First-principles data

short-circuited Mo(110)/Pca2_1-Hf0.5Zr0.5O2(001)/Mo(110) heterostructure, 8 cation planes thick, ordered alloy, bcc Mo strained to fit the film, abrupt single-domain model, polarization counted from cubic fluorite, with 1 O removed for each outermost cation at its top interface, polarized toward the top interface | LDA on r2SCAN+rVV10 geometries (remark: not checked against measurements) | n-type Schottky barrier shift at the top interface with respect to the stoichiometric case -0.79 eV
CaIn2 (P63/mmc, no. 194), r2SCAN lattice parameters and atomic positions | r2SCAN + Boltzmann transport with a constant mean free path (remark: this method missed its lab check; the mean Hall coefficient's sign depends on the scattering that is assumed; the bands' parts of the mean Hall coefficient nearly cancel, so unequal scattering could change even its sign; so anisotropic that a polycrystal's value can lie far from the mean) | ordinary low-field Hall coefficient R_H for B ∥ a at 295 K (negative for electrons) -1.96 ×10⁻¹⁰ m³/C | low-field ordinary Hall coefficient R_H at 295 K for B ∥ c -13.9 ×10⁻¹⁰ m³/C | ordinary ⟨R_H⟩ (295 K, B → 0, orientation average) -5.93 ×10⁻¹⁰ m³/C
a-In–Ga–Zn–O with cation ratio In:Ga:Zn = 3:1:1, In atom (with a share of the trapped electrons; neighbours O at 2.24, 2.31, 2.34, 2.36 and 2.47 Å; nearest metal Zn at 3.04 Å; 3.02 Å from the defect) at interstitial H (charge -1; as a hydroxyl; nearest metals In at 2.7 Å, In at 2.7 Å, In at 3.0 Å, In at 3.3 Å and In at 3.5 Å) | DFT (r2SCAN) (remark: not checked against measurements; a learned potential made the glass; it may ionize in a larger cell; metals trap two of the electrons, and in HSE06 such forms are almost never as stable as charge +1; without the cell's charged background, about 0.2 eV higher per unit of positive charge; with the core hole its sign may differ) | In 1s XPS binding energy shift (initial-state approximation) referenced to the mean of all In sites in the defect-free film 0.22 eV | In 1s binding energy shift without final-state effects, relative to the same atom in the absence of the defect 0.15 eV
α-cristobalite SiO2(101) with 4.9 F per nm², ligand transfer F* + AlCl(CH3)2 → Cl* + AlF(CH3)2, which hands Cl to a top Si atom (originally bonded to 3 O and 1 F), 1.63 nm² cell | ωB97M-V//r2SCAN+rVV10 (remark: not checked against measurements) | pre-reaction adsorption energy, negative for a bound state -0.60 eV | ΔE_rxn (separated reactants → separated products) 0.29 eV